Simulation summary

Within PBEsol, Ti8Cd2CuAg [Pmm2] (remark: doubtful: the cell and its end members may not have kept one structure) is found to have an alloy formation enthalpy from the Pmmn parent compounds Ti4CdAg and Ti4CdCu of 5.623 meV atom⁻¹.